First-principles data

orthorhombic SnSe in Pnma
functional: G0W0 from r2SCAN (with r2SCAN's spin-orbit coupling added)
computed min. direct gap (G0W0, incl. SOC): 1.20 eV
computed minimum direct gap minus fundamental gap from G0W0 with spin-orbit coupling: 0.21 eV